First-principles data

formula; space group; functional; wavelength at the reflectance minimum [nm]; reflectance at the dip [%]
Mn3Al; No. 225; r²SCAN; 540; 34
Zn4GaAl; No. 47; r²SCAN; 570; 76
Sr2Ag4In3Al; No. 115; r²SCAN; 400; 40
BaAuAl2Si; No. 107; r²SCAN; 740; 42